With r2SCAN meta-GGA, we obtain for Mg2Zn3CdSe4Te2 (P1) a lattice constant a of 7.320 Å, a lattice constant b of 7.322 Å, a lattice constant c of 7.345 Å, a density of 4.778 g/cm³ and a mean distance to the nearest neighbour of 2.526 Å.
With r2SCAN meta-GGA, we obtain for ordered Mg0.25Hg0.5Zn0.25Te (R3m) a lattice constant a of 4.552 Å, a lattice constant c of 44.55 Å, a density of 6.240 g/cm³ and a mean distance to the nearest neighbour of 2.756 Å.
With r²SCAN+rVV10, we obtain for AgBO2 (C2/m) a lattice constant a of 9.941 Å, a lattice constant b of 4.035 Å, a lattice constant c of 5.049 Å, a density of 5.223 g/cm³, a mean distance to the nearest neighbour of 1.649 Å and a β of the conventional cell of 108.9 °.
In the lab, unstrained ZnAl2Se4 (chalcopyrite type, I-4) shows a density of 4.37 g/cm³. Calculations on ZnAl2Se4 (I-42m) (biaxially strained by +2% in the (110) plane) with HSE06 hybrid DFT yield a lattice constant a of 5.490 Å, a lattice constant c of 11.61 Å, a density of 4.131 g/cm³, a mean distance to the nearest neighbour of 2.429 Å, a shortest distance from Zn to its first shell of neighbours of 2.487 Å and a longest distance from Zn to its first shell of neighbours of 2.492 Å.
Measurements on ZnTe (F-43m) find a = 6.101 Å (zincblende, 298 K) and a density of 5.7 g/cm³ (zincblende). With r2SCAN meta-GGA, we obtain for cubic ZnTe a lattice constant a of 6.112 Å, a density of 5.613 g/cm³, a mean distance to the nearest neighbour of 2.647 Å and a mean distance from Zn to its 4 nearest neighbours of 2.647 Å.
Calculations on Ra2YMoO6 (Fm-3m) with r2SCAN meta-GGA yield a lattice constant a of 8.475 Å, a density of 7.998 g/cm³, a mean distance to the nearest neighbour of 2.210 Å, a shortest distance from Ra to its first shell of neighbours of 3.000 Å and a longest distance from Ra to its first shell of neighbours of 3.000 Å.
With r2SCAN meta-GGA, we obtain for Zr2Ti2PbSb (I4mm) a lattice constant a of 4.008 Å, a lattice constant c of 15.77 Å, a density of 7.963 g/cm³ and a mean distance to the nearest neighbour of 2.881 Å.
With r2SCAN meta-GGA, we obtain for Cs2SeCl4Br2 (I4/mmm) (+3% biaxial strain in the (001) plane) a lattice constant a of 7.797 Å, a lattice constant c of 9.971 Å, a density of 3.542 g/cm³, a mean distance to the nearest neighbour of 2.755 Å, a shortest distance from Cl to its first shell of neighbours of 2.432 Å and a longest distance from Cl to its first shell of neighbours of 2.432 Å.